When the reaction O-SiHMe2* + H2O → O-SiMe2(OH)* + H2 (co-reactant's ligand exchange; following O-H* + SiH2Me2 → O-SiHMe2* + H2; the grafted Si is bonded to one O of the surface) on a-SiO2 surface, OH coverage 4.1 nm⁻² (1.45 nm² cell) is calculated with RPBE//r2SCAN+rVV10 (remark: not checked against measurements; one patch of a glass that a learned potential made), the adsorption energy before reaction (negative if bound) is -0.26 eV, the E(separated products) − E(separated reactants) is -0.99 eV, the energy of the separated products relative to the separated reactants, at the best site found is -0.99 eV, the reaction energy to the adsorbed product state, referenced to the separated reactants, before desorption is -0.96 eV and the E_des of the gaseous product is -0.03 eV. We ran rev-vdW-DF2//r2SCAN+rVV10 on the reaction SiH2I2(g) → SiH2I* + I* (dissociative adsorption) at two bonded surface atoms (bare Si and bare Si) on hydrogen-passivated silicon (110) surface outside the reaction site (1.25 nm² cell) (remark: not checked against measurements) and found that its adsorption energy before reaction (negative if bound) is -0.63 eV and its reaction energy ΔE, separated reactants → product is -2.49 eV.